First-principles data

Task: estimate the PBE+D3 result for a two-dimensional (2D) nanosheet of Sn$_{3}$S$_{4}$Se$_{2}$ (in-plane uniaxial ε = -0.75%, ⊥ shortest lattice translation).
Answer: calculated bandgap 1.03 eV

Task: estimate the LDA result for ordered Mg$_{0.5}$Zn$_{0.5}$O [I-42d].
Answer: ρ$_{calc}$ 4.216 g/cm3, ⟨d$_{NN}$⟩ 1.923 angstrom, a 7.722 angstrom and unit cell dimension c 6.431 angstrom

Q: What does PBE give for alumotantite (AlTaO$_{4}$) ((100) in-plane biaxial strain of -1%)?
A: The conduction-band effective mass is 0.91 mₑ.

Task: estimate the r2SCAN result for Ba$_{2}$PbTiO$_{6}$ [P4/mmm] (under 8 GPa).
Answer: calculated minimum direct band gap 1.282 eV